DFT results

crystal & space group & case & functional & remark & result \\
\hline
Li$_5$O$_5$Sb & C2/m & -3% uniaxial strain parallel to [001] & PET-OMat-S (machine-learned potential) & - & E$_{strained}$ − E$_{unstrained}$ 5.711 meV/atom; axial stress under uniaxial loading (tensile positive) -6.258 GPa \\
CdZnC4N4S4 & I-4 & -2.4% biaxial strain in the (001) plane & GGA-PBEsol & - & E$_{strained}$ − E$_{unstrained}$ 1.293 meV/atom; average of the two in-plane principal stresses (tension taken as positive) -0.420 GPa \\
Mo$_2$S$_3$Se & P3m1 & +3% uniaxial strain parallel to [1$\bar{1}$00] & GGA-PBE & doubtful: it includes the strain energy of another functional's geometry & E$_{strained}$ − E$_{unstrained}$ 1.007 meV/atom \\
AgCuIn2Se2S2 & P-4 & +0.8% biaxial strain in the (100) plane & PET-MAD-S 1.6 (machine-learned potential) & - & E$_{strained}$ − E$_{unstrained}$ 0.540 meV/atom; average of the two in-plane principal stresses (tension taken as positive) 0.400 GPa \\